Calculated properties

Compound & Space group & Case & Theory & Remark & top zone-centre optical mode [cm-1] \\
\hline
Sr-Pt compound Sr$_4$Pt & No. 10 & constrained to the Ba$_4$Pt lattice & GGA-PBEsol & without LO-TO splitting & 119 \\
Rh-Ni-Co compound RhNi$_2$Co$_3$ & No. 123 & - & r²SCAN & without LO-TO splitting & 264 \\
Ta-W-Mo compound Ta$_3$W$_2$Mo & No. 123 & - & r²SCAN & without LO-TO splitting & 228 \\
PtS$_2$Cl$_2$ & No. 12 & +1.6% uniaxial strain parallel to [010] & vdW-DF3-opt2 & without LO-TO splitting & 430 \\
Cu$_2$Sc$_2$Ba$_3$O$_5$Te$_2$ & No. 139 & - & SevenNet-0 (machine-learned potential) & without LO-TO splitting & 630 \\
HgSrAsH & No. 156 & - & GGA-PBEsol & without LO-TO splitting & 1162 \\
RbAgTe (rubidium silver telluride) & No. 187 & - & DFT-LDA & without LO-TO splitting & 154 \\
Nb8Hf & I4/mmm & on the lattice of Nb8V & SevenNet-0 (machine-learned potential) & without LO-TO splitting & 161 \\
B$_5$P$_2$AsSb$_2$ & No. 160 & - & PET-MAD-S 1.6 (machine-learned potential) & without LO-TO splitting & 796 \\
CdHg$_3$ZnS$_5$ (cadmium mercury zinc sulfide) & No. 160 & - & GGA-PBEsol & without LO-TO splitting & 318 \\
NaGaSe$_2$ (sodium gallium selenide) & No. 122 & - & DFT-LDA & without LO-TO splitting & 265 \\
Y$_4$In$_3$GaSe$_2$ (yttrium indium gallium selenide) & No. 6 & +0.8% uniaxial strain parallel to [010] & GGA-PBEsol & without LO-TO splitting & 231 \\
HgAsOSe & C2 & - & GGA-PBEsol & without LO-TO splitting & 629 \\
TiHfN$_2$O & No. 107 & - & GGA-PBEsol & without LO-TO splitting & 811 \\
La$_3$CoSb (lanthanum cobalt antimonide) & No. 221 & - & optB88-vdW & without LO-TO splitting & 141 \\
dehydroxylated pyrophyllite (Al$_2$Si$_4$O$_{11}$) & No. 2 & - & HSE06+D3(BJ) & without LO-TO splitting & 1152 \\
MnRb$_2$I$_5$Br & No. 107 & - & SevenNet-l3i5 (machine-learned potential) & without LO-TO splitting & 223 \\
Ti-Nb-V-W compound TiNbVW & No. 216 & at a pressure of 4.5 GPa & HSE & without LO-TO splitting & 238 \\
WTaSe$_2$Te$_2$ & No. 156 & under biaxial strain of -0.5% in the (0001) plane & r²SCAN+rVV10 & without LO-TO splitting & 275 \\
Al$_4$SbP$_3$ & No. 4 & constrained to the Al$_4$SbAs$_3$ lattice & GGA-PBEsol & without LO-TO splitting & 390 \\
ScAl2N3 & P-6m2 & +0.75% uniaxial strain along [1-100] & r²SCAN & without LO-TO splitting & 803 \\
AuAsS & No. 8 & - & optB88-vdW & without LO-TO splitting & 279 \\
SrPdPt$_2$O$_6$ (strontium palladium platinum oxide) & No. 65 & under biaxial strain of +3% in the (100) plane & HSE & without LO-TO splitting & 713 \\
Ca-Cu-Sn compound CaCu$_2$Sn$_2$ & No. 12 & - & r²SCAN & without LO-TO splitting & 218 \\
In$_2$GaAl$_2$As$_5$ (indium gallium aluminum arsenide) & No. 119 & - & r²SCAN & without LO-TO splitting & 374 \\
B4PAsSb2 & R3m & -0.5% uniaxial strain along [11-20] & GGA-PBEsol & without LO-TO splitting & 761 \\
MgCd$_3$Hg$_2$Te$_6$ (magnesium cadmium mercury telluride) & No. 156 & +2.4% uniaxial strain parallel to [1-100] & r²SCAN & without LO-TO splitting & 258 \\
HgV2O6 & C2/m & - & PET-OMat-S (machine-learned potential) & without LO-TO splitting & 945 \\
Nb5Ti & C2/m & - & r²SCAN & without LO-TO splitting & 197 \\
BiSbOS2 & P4/nmm & -3% biaxial strain in the (001) plane & r²SCAN+D3(BJ) & without LO-TO splitting & 520 \\
Y-Pd-Ag compound Y$_3$PdAg$_2$ & No. 123 & constrained to the Y$_3$PdZn$_2$ lattice & PET-OMat-S (machine-learned potential) & without LO-TO splitting & 160 \\
Ca$_4$N$_2$ClI & No. 166 & under biaxial strain of +2.4% in the (11-20) plane & HSE & without LO-TO splitting & 486 \\